First-principles data

monoclinic hafnium oxide (space group P2$_{1}$/c), W–Sc complex (WHf–ScHf), charge -1, spin 1, about C1 symmetry, nucleus: O with 2 Hf at 2.04 to 2.10 Å and 1 W at 2.06 Å, 2.06 Å from the atom with the most spin; HSE06; isotropic ¹⁷O hyperfine coupling a: 2.31 MHz; axial ¹⁷O hyperfine coupling b (A∥ = a + 2b): -2.99 MHz; quadrupole coupling eQVzz/h of ¹⁷O: -2.89 MHz; field-gradient asymmetry η: 0.37; net spin on the atom (in its Voronoi cell): 0.084 electrons; net s spin on the atom (in its PAW sphere): -0.001 electrons